Computed values

With r2SCAN+U+rVV10, we obtain for Ni(NH3)4(NO2)2 (C2/m) a minimum N–H interatomic distance of 1.02 Å, a minimum O–N interatomic distance of 1.24 Å and a minimum Ni–N interatomic distance of 2.10 Å. Calculations on LaY2MgO (P4/mmm) with DFT-r2SCAN yield a g(E_F) of 0.69 per eV per atom. With DFT-r2SCAN, we obtain for KAgF5 (C2/m) an elastic modulus c44 of 19.7 GPa, an elastic modulus c55 of 13.4 GPa, an elastic modulus c66 of 8.8 GPa, an elastic modulus c15 of 9.8 GPa, an elastic modulus c25 of -2.0 GPa and an elastic modulus c35 of -2.5 GPa. With DFT-r2SCAN, we obtain for TiVCo2 (P4/mmm) a real permittivity ε′ at 633 nm of 19 and an imaginary relative permittivity (2nk) at 633 nm of 21.